Computed values

titanium mononitride (TiN) (Fm-3m), ordered alloy with Zr substituting for 1 of 8 Ti atoms, neutral Ti7ZrN8 cell of symmetry Fm-3m, in tension along [100], other stresses relaxed
functional: RPBE
true stress σ at a tensile strain of 15%: 27.0 GPa
true stress σ at a tensile strain of 17.5%: 26.3 GPa

amorphous In-Ga-Zn oxide (In:Ga:Zn = 4:1:1), Ga atom (bonded to 4 O; 3.37 Å from the defect) at an O vacancy (charge 0; the missing O was bonded to 4 In; nearest metals In at 2.0 Å, In at 2.1 Å, In at 2.5 Å, In at 2.7 Å and Ga at 3.4 Å)
functional: LAK on r2SCAN geometries
remark: such values missed their lab check; a learned potential made the glass
C_Q (e²qQ/h) of ⁷¹Ga: 12.1 MHz

ferroelectric orthorhombic hafnium dioxide, silicon on the hafnium site, net spin 1 μB at charge +1 and 0 μB at charge 0
functional: HISS
remark: the carrier changes its orbital on the way; such barriers missed their lab check, and real ones can be far lower
E_b (Marcus), electron capture, q = +1: 1.80 eV
activation barrier for capture of a hole at charge 0, Marcus model: 0.02 eV

a-In-Zn-O (cation ratio In:Zn = 5:1), In atom (neighbours O at 2.07, 2.13, 2.18 and 2.19 Å; H at 1.85 Å; nearest metal In at 3.15 Å; 1.85 Å from the defect) at an O vacancy holding two H (charge 0; as two H on metals; the missing O was bonded to 3 In; nearest metals In at 2.0 Å, In at 2.1 Å, In at 2.2 Å, In at 3.3 Å and Zn at 3.3 Å)
functional: DFT-r2SCAN
remark: such values missed their lab check, which had only other elements; a learned potential made the glass
¹¹⁵In quadrupolar coupling constant C_Q: 138 MHz
electric field gradient asymmetry parameter: 0.78

bare (10-10) surface of AlN, ordered monolayer of the sulfonic acid C4H10O3S (R-SO3H → RSO3* + H*, R = butyl, H* on a surface anion), 2.59 molecules per nm², 2 per cell
functional: r2SCAN+rVV10 on rev-vdW-DF2 geometries
remark: this kind of calculation missed its lab check; such changes were mostly too negative
work function change upon coating (vacuum level shift, no band bending): -0.34 eV

gas-phase dissociative electron attachment e⁻ + Ni(OH)(iPr-amd) → Ni(iPr-amd) + OH⁻, iPr-amd: N,N'-diisopropylacetamidinato
functional: B2GP-PLYP-D3(BJ)//ωB97X-D3(BJ)
remark: not checked against measurements
thermochemical onset at 0 K: 1.67 eV

freestanding Hf0.5Zr0.5O2 membrane with (001) faces and 6 cation layers, derived from the tetragonal P42/nmc polymorph, indexed on a 3.6 × 3.6 × 5.2 Å cell, Hf and Zr in alternate planes, at +1.5% biaxial strain, bare
functional: r2SCAN+rVV10
remark: not checked against measurements; it may have no barrier to the lower form; only metastable
⟨d_M–O⟩ for surface μ_2-O: 2.02 Å
mean QTAIM charge of surface O with 2 nearest-neighbour cations: -1.27 e
⟨d_M–O⟩ for surface μ_3-O: 2.09 Å
mean QTAIM charge of surface O with 3 nearest-neighbour cations: -1.32 e

antimony tritelluride (Sb2Te3) (R-3m), tetradymite structure, in tension along [2-1-10], other stresses relaxed
functional: r2SCAN+rVV10
remark: on a k-mesh that may miss the band edges; past the first instability in r2SCAN+rVV10
computed band gap at 27.5% tensile strain: 0.00 eV

amorphous In-Ga-Zn oxide (In:Ga:Zn = 3:2:1), Ga atom (bonded to 4 O at 1.81 to 1.88 Å) (the lower in coupling of 2 such), defect-free, quenched sample 4
functional: r2SCAN with semicore states
remark: such values missed their lab check; a learned potential made the glass
C_Q (e²qQ/h) of ⁷¹Ga: -11.7 MHz

O2 adsorbate on the clean (100) surface of nickel, coverage 1.04 per nm², reacted: split into 2 × O (on Ni), 1 O-O bond opened
functional: vdW-DF2
remark: the same calculation in r2SCAN+rVV10 missed its lab check; other products may be lower
reactive adsorption energy E_ads vs. gas-phase adsorbate (more negative = stronger binding): -5.09 eV

Co(Me-amd)2 adsorbed on Si-terminated CoSi2(111) precovered with 8.1 Cl per nm², 1.49 nm² cell, Me-amd: N,N'-dimethylacetamidinate
functional: rev-vdW-DF2
remark: the surface itself rearranges; includes a transfer of charge that depends on the cell, and is probably overstated
maximum Co-N bond length within the adsorbate: 1.89 Å
maximum C-N bond length within the adsorbate: 1.45 Å
d_Co–C of the adsorbed species: 2.33 Å
intra-adsorbate C–C bond length: 1.49 Å

interstitial hydrogen just below the platinum (111) surface, the most weakly bound atom of an adsorbed layer of 10.6 H atoms/nm² (5 per cell), with the others left on the surface, most stable site 2.15 to 4.3 Å deep
functional: rev-vdW-DF2
z(H) − z(top atoms of clean surface): -2.84 Å
shortest d(H–Pt): 1.81 Å
d(H–H) to the nearest other atom of the adlayer: 3.86 Å
partial charge on H from Bader analysis: -0.01 e

Cl-covered In0.5Ga0.5As(110) at a coverage of 2.7 Cl atoms/nm², starting from the clean surface, reaction 1/2 Cl2(g) → Cl(surface), 1.46 nm² cell
functional: r2SCAN+rVV10
remark: this method missed its lab check on metals; a rebuilt layer, which a real surface needn't reach; the alloy is an ordered stand-in
coverage-averaged reaction energy, 0 → this coverage: -2.03 eV
mean ΔE_rxn from 1.4 nm⁻² up to this coverage: -2.27 eV

tin(IV) sulfide (SnS2) (P-3m1), cleavage along the (10-10) plane, 1T polytype, cut between atomic planes 1.06 Å apart, with S outermost on both sides
functional: r2SCAN+rVV10
remark: on a k-mesh that may miss the band edges
computed energy gap E_g with the separation across the cleavage plane rigidly increased by 0.15 Å: 1.69 eV
computed energy gap E_g with the separation across the cleavage plane rigidly increased by 0.3 Å: 1.61 eV
computed energy gap E_g with the separation across the cleavage plane rigidly increased by 0.45 Å: 1.54 eV
computed energy gap E_g with the separation across the cleavage plane rigidly increased by 0.51 Å: 1.51 eV
computed energy gap E_g with the separation across the cleavage plane rigidly increased by 0.6 Å: 1.48 eV
computed energy gap E_g with the separation across the cleavage plane rigidly increased by 0.8 Å: 1.37 eV

amorphous InGaZnO_x (In/Ga/Zn molar ratio 2/1/3), Zn atom (bonded to 4 O; 3.79 Å from the defect) at an O vacancy (charge 0; the missing O was bonded to 1 In, 1 Ga and 2 Zn; nearest metals Zn at 1.6 Å, Zn at 1.6 Å, In at 2.0 Å, Ga at 2.3 Å and Zn at 3.3 Å)
functional: LAK on r2SCAN geometries
remark: such values missed their lab check; a learned potential made the glass
⁶⁷Zn quadrupolar coupling constant C_Q: 19.5 MHz

bare Ge(100), with buckled dimers (p(2×2)), C atom (in C4H13N2Si; bonded to 3 H and N; one of 4 alike) of the adsorbed product of the step SiH(NMe2)3 → SiH(NMe2)2* + NMe2*, coverage 0.78 per nm²
functional: r2SCAN+rVV10
remark: the product may have lower forms
C–H bond length: 1.09 Å
C–N bond length: 1.48 Å
height above the topmost non-hydrogen atom of the adsorbate-free surface: 2.0 Å

decomposition of adsorbed AlF to Al and F adatoms over aluminum-terminated Ni2Al3(10-11)
functional: rev-vdW-DF2
Al-F bond length in the transition state (breaking bond): 2.73 Å
imaginary frequency of the transition state (magnitude, rigid slab): 48 1/cm
net Bader charge of the adsorbate at the transition state: -0.78 e
ZPVE correction to the forward barrier height: -0.02 eV

B_C + H near the SiO2/4H-SiC interface on the (11-20) face, 2.2 Å into the 4H-SiC from interface 1
functional: HISS
remark: one site in one model; shallow levels aren't counted; the passivant doesn't stay bonded at the defect; includes a wider rearrangement of the stack; its depth differs with its charge
stable charge state at the VBM of 4H-SiC: 3 e
thermodynamically stable charge state with the Fermi level at the 4H-SiC CBM: -1 e

Al3Y (P63/mmc), random substitution of aluminum by yttrium, 6.2 per 100 lattice sites, or 8% of the Al sites, atoms at rest, averaged over directions
functional: LDA + Kubo-Greenwood on PBEsol geometries
ρ_res: 124 micro-ohm cm
residual electrical resistivity normalized by defect concentration: 20 μΩ cm per % of sites

a-In-Ga-O (cation ratio In:Ga = 1:2), In atom (bonded to 5 O at 2.06 to 2.16 Å), defect-free, quenched sample 8
functional: LAK on r2SCAN geometries
remark: such values missed their lab check, which had only other elements; a learned potential made the glass
¹¹⁵In quadrupolar coupling constant C_Q: 133 MHz

orthorhombic (Pca2_1) ZrO2(001) ferroelectric capacitor with Ti-terminated TiN(111) electrodes at zero bias, 8 cation planes thick, rock-salt TiN strained to fit the film, abrupt single-domain model, polarization counted from cubic fluorite, with 1/2 H added for each outermost cation at its top interface, polarized toward the top interface
functional: LDA on r2SCAN+rVV10 geometries
remark: not checked against measurements; a band edge is near the Fermi level in r2SCAN+rVV10, so carriers may spill into the film in the reference capacitor; electrons in the film probably pin an interface's barrier in the reference capacitor
ΔΦ_Bn (top interface, vs. stoichiometric interface): 0.24 eV

a-In-Ga-O (cation ratio In:Ga = 2:1), H atom (neighbours In at 1.89 Å (which has 5 O), In at 2.29 Å (5 O); nearest O at 2.45 and 2.60 Å) at interstitial H (charge -1; as H on metal; nearest metals In at 1.9 Å, In at 2.3 Å, Ga at 3.0 Å, Ga at 3.1 Å and In at 3.2 Å)
functional: LAK on r2SCAN geometries
remark: such values missed their lab check, which had only other elements; a learned potential made the glass; usually not the lowest form at this charge
electric quadrupole coupling constant C_Q of the ²H nucleus: 0.047 MHz
electric field gradient asymmetry parameter: 0.12

alpha-aluminium oxide, palladium on the aluminum site, charge -2, spin 1/2, about C1 symmetry, nucleus: O with 3 Al at 1.78 to 1.89 Å and 1 Pd at 2.07 Å, 2.07 Å from the atom with the most spin
functional: DFT-HSE06
¹⁷O A-tensor eigenvalue of smallest magnitude: -28.7 MHz
intermediate-magnitude principal value of the ¹⁷O hyperfine tensor: -28.9 MHz
largest-magnitude principal value of the ¹⁷O hyperfine tensor: -64.0 MHz
core-polarization contribution to the ¹⁷O isotropic hyperfine coupling constant: 8.60 MHz

the reaction SiIN(CH3)2* → SiN(CH3)2* + I* on Si/Ti-terminated Ti5Si3(0001)
functional: rev-vdW-DF2
remark: this method missed its lab check; the program warned about an electronic state
activation energy from the adsorbed reactant: 0.96 eV

O/Ag(100) with 9.0 O atoms nm⁻² adsorbed on the originally clean surface, reaction O(g) → O(surface), 1.33 nm² cell
functional: r2SCAN+rVV10
remark: this method missed its lab check; a rebuilt layer, which a real surface needn't reach
coverage-averaged reaction energy, 0 → this coverage: -3.54 eV

metathesis reaction TaCl5 + GeH4 → TaHCl4 + GeH3Cl in the gas phase
functional: CCSD(T)//ωB97X-D3(BJ)
remark: not checked against measurements
enthalpy of reaction at 298 K: 57.1 kJ/mol

bare (0001)-oriented β-Si3N4 surface, surface Si atom (bonded to 3 N, and to N of the adsorbate; 0.3 Å below the adsorbate-free surface's top heavy atom) beside intact adsorbed N2O, coverage 0.67 per nm²
functional: HSE06 ΔSCF on r2SCAN+rVV10 geometries
remark: its lab check passed, but had no case like this; the surface is metastable, as it has a lower form
Si 2p3/2 BE (vs. E_vac of the adsorbate-free surface, one-point calibration to experiment): 107.50 eV
silicon 2p3/2 core-electron binding energy shift (ΔCEBE) from the same level in the substrate: 0.69 eV

polar orthorhombic (Pca21) HfO2 with Sr on 6.25% of the cation sites and compensating vacancies on 3.12% of the O sites, (001) film at -2% biaxial strain, one quasi-random Hf30Sr2O62 cell, uniform polarization reversal with the polar and spacer layers swapping roles
functional: r2SCAN+rVV10
remark: this method missed its lab check; real films switch at far lower fields
intrinsic coercive field from the maximum slope of the switching path, forward: 10.5 MV/cm
intrinsic coercive field for backward switching, from the steepest slope of the energy path: 4.1 MV/cm

O vacancy in the interfacial region of orthorhombic Hf0.5Zr0.5O2(100) on amorphous SiO2, 0.6 Å into the amorphous SiO2 from interface 1, total charge +2, reaction: H in the O vacancy + H on a nearby anion → the vacancy + H2
functional: DFT-r2SCAN
remark: one path at one site in one model; the products have a lower arrangement; not checked against measurements
reaction energy ΔE_r (E_FS − E_IS): 1.60 eV

elementary step CH3CH(CH3)OH* → CH3CH(CH3)O* + H* on CH2CHCHCH2-covered Ru(0001) with 2.0 preadsorbed CH2CHCHCH2 per nm², 1.02 nm² cell
functional: RPBE//rev-vdW-DF2
remark: the reactant is unbound in this method, so this means little
activation energy from the adsorbed reactant: 0.71 eV

H interstitial in an amorphous Sn-Zn mixed oxide (Sn:Zn = 1:1 by moles of metal), 155-atom sample no. 2
functional: r2SCAN + transition-state theory
remark: a learned potential made the glass; the activation energy is too high, to judge by measurements on In-Ga-Zn oxides
log10 D (cm²/s) at 100 °C, q = +1: -16.9
log10 D (cm²/s) at 200 °C, q = +1: -13.8
log10 D (cm²/s) at 300 °C, q = +1: -11.9
log10 D (cm²/s) at 400 °C, q = +1: -10.5

hexagonal lanthanum(III) oxide (P-3m1), interstitial oxygen paired with interstitial oxygen, charge -1, spin 1/2, about C1 symmetry, nucleus: O with 1 O at 1.44 Å and 4 La at 2.47 to 3.11 Å, part of the defect, 5.64 Å from the atom with the most spin
functional: r2SCAN on HSE06 geometries
remark: this charge is never the stable one; in a test radical the isotropic part was over 25% off the all-electron value
isotropic part of the ¹⁷O hyperfine tensor: 0.02 MHz
¹⁷O dipolar hyperfine coupling T (A∥ = a_iso + 2T): -0.23 MHz